AlMe3 adsorbed on Si(100)-(2×1), with one F on each dimer atom, coverage 0.85 per nm², intact | RPBE-D3//r2SCAN+rVV10 (remark: not checked against measurements; counts from the monomer, though the vapour can be largely dimers; at best metastable, as a reacted form is lower in r2SCAN+rVV10) | electronic adsorption energy ΔE_ads, exothermic negative -0.28 eV
N2O adsorbed on the fluorinated α-Al2O3(0001) surface with a bridging F density of 15.3 nm⁻², intact molecule, surface coverage 0.73 nm^-2 | rev-vdW-DF2//r2SCAN+rVV10 (remark: not checked against measurements) | electronic adsorption energy ΔE_ads, exothermic negative -0.14 eV